{"formula": "4H-carborundum", "case": "F-on-C substitution neighboring an Al-on-Si substitution, 4H polytype, charge +1, spin 1/2, on the hexagonal site of Si and the quasi-cubic site of C, about Cs symmetry, nucleus: Si with 4 C at 1.88 to 1.92 Å, 2.91 Å from the atom with the most spin, mean of 2 alike", "xc": "HSE06", "remark": "this charge is never the stable one; the isotropic part lacks core polarization", "eigenvalue of A(²⁹Si) closest to zero [MHz]": -17.9, "intermediate-magnitude principal value of the ²⁹Si hyperfine tensor [MHz]": -18.2, "²⁹Si principal hyperfine coupling constant of largest magnitude [MHz]": -20.6}
{"formula": "Si (elemental silicon)", "case": "substitutional Zn neighboring substitutional Se, charge +1, spin 1/2, about Cs symmetry, nucleus: Si with 4 Si at 2.35 to 2.37 Å, 2.35 Å from the atom with the most spin, mean of 2 alike", "xc": "HSE06", "remark": "probably depends on the cell's size; the isotropic part lacks core polarization", "eigenvalue of A(²⁹Si) closest to zero [MHz]": 0.29, "intermediate-magnitude principal value of the ²⁹Si hyperfine tensor [MHz]": -0.62, "²⁹Si principal hyperfine coupling constant of largest magnitude [MHz]": -16.0}
{"formula": "β-trisilicon tetranitride", "case": "Se-on-N substitution, charge -2, spin 1/2, on the N site with 3 Si at a mean 1.74 Å, about C1 symmetry, nucleus: Si with 3 N at 1.78 to 1.85 Å and 1 Si at 2.45 Å, 3.03 Å from the atom with the most spin", "xc": "HSE06", "remark": "this charge is never the stable one; the isotropic part lacks core polarization", "eigenvalue of A(²⁹Si) closest to zero [MHz]": 2.08, "intermediate-magnitude principal value of the ²⁹Si hyperfine tensor [MHz]": 25.9, "²⁹Si principal hyperfine coupling constant of largest magnitude [MHz]": 32.2}
{"formula": "sinoite (disilicon dinitride oxide)", "case": "vanadium-on-Si substitution, charge -2, spin 3/2, about C1 symmetry, nucleus: Si with 1 O at 1.65 Å and 3 N at 1.65 to 1.76 Å, 2.99 Å from the atom with the most spin", "xc": "HSE06", "remark": "the isotropic part lacks core polarization", "eigenvalue of A(²⁹Si) closest to zero [MHz]": -7.60, "intermediate-magnitude principal value of the ²⁹Si hyperfine tensor [MHz]": -8.22, "²⁹Si principal hyperfine coupling constant of largest magnitude [MHz]": -8.92}